Task: estimate the DFT (r2SCAN) result for Sn6InNi4 [I-42m, No. 121].
Answer: electrons per atom (filled shells, Sn 5s) 1.5, band centre from the Fermi level (filled shells, Sn 5s) -7.67 eV, electrons per atom (filled shells, Sn 5p) 2.6 and band centre from the Fermi level (filled shells, Sn 5p) -3.91 eV

Task: estimate the r2SCAN+rVV10 result for Sr2ZnAs2 [Cmc21].
Answer: electrons per atom (filled shells, Zn 3d) 10, band centre from the valence band top (filled shells, Zn 3d) -7.10 eV, electrons per atom (filled shells, As 4s) 1.8, band centre from the valence band top (filled shells, As 4s) -10.14 eV, electrons per atom (filled shells, As 4p) 4.8 and band centre from the valence band top (filled shells, As 4p) -1.78 eV

Task: estimate the r2SCAN+U result for Sn2MnSbO8 [Cmmm, No. 65].
Answer: electrons per atom (filled shells, Sb 5s) 0.7, band centre from the valence band top (filled shells, Sb 5s) -9.17 eV, electrons per atom (filled shells, Sb 5p) 1.1, band centre from the valence band top (filled shells, Sb 5p) -5.74 eV, electrons per atom (filled shells, O 2p) 5.1 and band centre from the valence band top (filled shells, O 2p) -3.53 eV

Q: What does r2SCAN+rVV10 give for PtI4 [Pbca]?
A: The electrons per atom (filled shells, Pt 5d) is 8.6, the band centre from the valence band top (filled shells, Pt 5d) is -3.81 eV, the electrons per atom (filled shells, I 5p) is 5.1 and the band centre from the valence band top (filled shells, I 5p) is -2.31 eV.

Task: estimate the DFT (r2SCAN) result for SnZnCu4 [F-43m, No. 216].
Answer: electrons per atom (filled shells, Sn 5p) 3.4 and band centre from the Fermi level (filled shells, Sn 5p) -3.85 eV

Task: estimate the DFT (r2SCAN) result for PdNi3TiHf2As4 [Pm, No. 6].
Answer: electrons per atom (filled shells, Hf 5d) 3.2, band centre from the Fermi level (filled shells, Hf 5d) -3.41 eV, electrons per atom (filled shells, Ti 3d) 2.9, band centre from the Fermi level (filled shells, Ti 3d) -2.41 eV, electrons per atom (filled shells, Ni 3d) 8.9 and band centre from the Fermi level (filled shells, Ni 3d) -2.32 eV

Task: estimate the DFT (r2SCAN) result for Au4Ag2Mg2Ba3 [P-3m1, No. 164].
Answer: electrons per atom (filled shells, Ba 5p) 6.0, band centre from the Fermi level (filled shells, Ba 5p) -14.06 eV, electrons per atom (filled shells, Ag 4d) 9.9, band centre from the Fermi level (filled shells, Ag 4d) -4.95 eV, electrons per atom (filled shells, Au 5d) 9.9 and band centre from the Fermi level (filled shells, Au 5d) -4.67 eV

Task: estimate the DFT (r2SCAN) result for PbPdEr [P-62m, No. 189].
Answer: electrons per atom (filled shells, Er 5d) 2.0, band centre from the Fermi level (filled shells, Er 5d) -2.53 eV, electrons per atom (filled shells, Pd 4d) 9.3, band centre from the Fermi level (filled shells, Pd 4d) -3.52 eV, electrons per atom (filled shells, Pb 6s) 1.5 and band centre from the Fermi level (filled shells, Pb 6s) -9.27 eV

Q: What does DFT (r2SCAN) give for In2CuSc [I4/mmm, No. 139]?
A: The electrons per atom (filled shells, Sc 3d) is 2.0, the band centre from the Fermi level (filled shells, Sc 3d) is -1.92 eV, the electrons per atom (filled shells, Cu 3d) is 9.7, the band centre from the Fermi level (filled shells, Cu 3d) is -3.39 eV, the electrons per atom (filled shells, In 5s) is 1.2 and the band centre from the Fermi level (filled shells, In 5s) is -5.86 eV.

Q: What does DFT (r2SCAN) give for Ga5RhNi4 [P4/mmm, No. 123]?
A: The electrons per atom (filled shells, Ni 3d) is 8.9, the band centre from the Fermi level (filled shells, Ni 3d) is -2.20 eV, the electrons per atom (filled shells, Rh 4d) is 8.4, the band centre from the Fermi level (filled shells, Rh 4d) is -3.13 eV, the electrons per atom (filled shells, Ga 4s) is 1.0 and the band centre from the Fermi level (filled shells, Ga 4s) is -7.96 eV.

Task: estimate the r2SCAN+rVV10 result for ZrNCl [R-3m].
Answer: electrons per atom (filled shells, Zr 4d) 2.0, band centre from the valence band top (filled shells, Zr 4d) -3.27 eV, electrons per atom (filled shells, N 2p) 4.1, band centre from the valence band top (filled shells, N 2p) -2.52 eV, electrons per atom (filled shells, Cl 3p) 5.4 and band centre from the valence band top (filled shells, Cl 3p) -3.05 eV

Task: estimate the DFT (r2SCAN) result for Mo2W3Mg5Sr10O30 [I4/m, No. 87].
Answer: electrons per atom (filled shells, W 5d) 3.1, band centre from the valence band top (filled shells, W 5d) -4.18 eV, electrons per atom (filled shells, Mo 4d) 3.3, band centre from the valence band top (filled shells, Mo 4d) -4.19 eV, electrons per atom (filled shells, O 2p) 5.1 and band centre from the valence band top (filled shells, O 2p) -2.05 eV